{"formula": "CuPt-ordered In2PAs", "case": "ε_biax = +2% in the (0001) plane, all other strains zero", "xc": "MACE-MPA-0 (machine-learned potential)", "lowest optical phonon frequency at Γ (imaginary shown as negative) [1/cm]": 54.09}
{"formula": "4H-germanium", "case": "(10-10) in-plane biaxial strain of +3%", "xc": "Tersoff (force field)", "lowest optical phonon frequency at Γ (imaginary shown as negative) [1/cm]": 74.15}
{"formula": "Cu4CoPtNi2", "sg": "P4mm", "xc": "EAM (force field)", "remark": "doubtful: it relaxed to a cell whose proportions differ from the given one's by over 8%", "lowest optical phonon frequency at Γ (imaginary shown as negative) [1/cm]": 76.07}
{"formula": "Ga4Sb3P", "sg": "P-43m, No. 215", "case": "in the In4Sb3P lattice", "xc": "PBE", "lowest optical phonon frequency at Γ (imaginary shown as negative) [1/cm]": 66.24}